Q: What does rev-vdW-DF2 give for an isolated sheet of Bi2Pb2S5 (180°-twisted bilayer, S-on-S stacking)?
A: The electron affinity χ is 5.44 eV.